Calculated properties

According to DFT (r2SCAN), RhPdZn6 (Fmmm) has a volume per atom of 14 Å³/atom.

According to r2SCAN+U+rVV10, CsNaCoCl4 (P2_1/m) has a volume per atom of 28 Å³/atom.